Calculated properties

| Formula | Symmetry | System | Method | Remark | Result | measured |
|---|---|---|---|---|---|---|
| GeSSe | - | sheet | DFT-HSE06 | - | electron affinity (EA) 5.41 eV | - |
| 4H-silicon carbide | - | started as P63mc | GFN1-xTB (tight binding) | - | calculated lowest direct band-gap energy E_dir 3.118 eV | SiC (cubic, F-43m): smallest direct gap 6.0 eV (300 K) |
| Cd5S3Se2 | R3m | - | DFT-PBEsol | - | E_form -0.59 eV per atom | - |
| TiHf2NbO8 | Cmm2 | +4.5% shear strain between [001] and [100] | vdW-DF2 | - | magnetic moment 0.08 μ_B/atom | - |
| MgCdGa4O8 | F-43m | -2% biaxial strain in the (001) plane | SevenNet-0+D3(BJ) (machine-learned potential) | - | average volume per atom 11.1 Å^3/atom | - |
| PdGeO2 | R-3m | +2.4% biaxial strain in the (0001) plane | DFT-r2SCAN | - | electronic density of states near the Fermi level (within about 0.2 eV) 0.558 states/eV per atom; avg. Fermi velocity v_F 2.828 10⁵ m/s | - |
| antimony trifluoride (SbF3) | Fm-3m | - | DFT-PBEsol | - | E_form -1.97 eV per atom | SbF3 (orthorhombic, Ama2): formation enthalpy -2.372 eV/atom (298 K) |
| K3BiNb2O9 | P4mm | +2.4% biaxial strain in the (001) plane | DFT-PBE | - | ε_⊥ (normal to the (001) plane) -0.515 % | - |
| hcp Pd | P63/mmc | -2% biaxial strain in the (10-10) plane | GFN1-xTB (tight binding) | - | strain energy per atom 0.465 meV/atom; mean in-plane stress σ_∥ (positive = tensile) -0.851 GPa | - |
| AuAg2Cu2In7 | P2 | at 2 GPa | DFT (LDA) | - | electronic density of states near the Fermi level (within about 0.4 eV) 0.356 states/eV per atom | - |
| Y4Bi2NbSbO14 | C2/m | - | DFT-PBE | - | calculated lowest direct band-gap energy E_dir 2.192 eV | - |
| CdPbSSe | P3m1 | - | DFT-PBE | - | lowest q = 0 optical phonon frequency ν_opt (minus sign if imaginary) 24.00 cm-1 | - |
| Ge3Si5 | P3m1 | -1% biaxial strain in the (0001) plane | DFT-PBEsol | - | strain energy per atom 2.880 meV/atom; mean in-plane stress σ_∥ (positive = tensile) -2.184 GPa | - |
| TaNbO5 | Pmc2_1 | -2.25% biaxial strain in the (001) plane, other dimensions held | DFT-PBE | doubtful: a control may not isolate what it is meant to, or may not be quite as described | electron effective mass 0.74 mₑ | - |
| SnGe3 | P3m1 | +0.8% biaxial strain in the (0001) plane | PBEsol+SOC | - | electronic density of states near the Fermi level (within about 0.2 eV) 0.091 states/eV per atom; strain energy per atom 1.357 meV/atom; mean in-plane stress σ_∥ (positive = tensile) 1.069 GPa | - |
| 2H-gallium arsenide | - | - | DFT-HSE06 | - | calculated energy band gap 1.32 eV | GaAs (F-43m): band gap 1.42 eV (300 K, bulk) |